compound & symmetry & case & functional & ε(+1/0) − E_v [eV] & E_c − ε(+1/0) [eV] & ε(0/-1) − E_v [eV] & E_c − ε(0/-1) [eV] \\
\hline
NaNO & P21/c & F on O's site, site 4e at 0.03 0.15 0.86 & r²SCAN with HSE06 band edges & 1.34 & 3.56 & 2.50 & 2.39 \\